formula	system	functional	remark	log10 of the equilibrium fraction of formula units that are monomers (100 °C)	log10 of the equilibrium fraction of formula units that are monomers (200 °C)	log10 of the equilibrium fraction of formula units that are monomers (300 °C)	log10 of the equilibrium fraction of formula units that are monomers (400 °C)
gaseous MoOCl4	at 10 Pa with 100 Pa N$_2$ as the bath gas	CCSD(T)//PBE0-D3(BJ)	not checked against measurements	0.0	0.0	0.0	0.0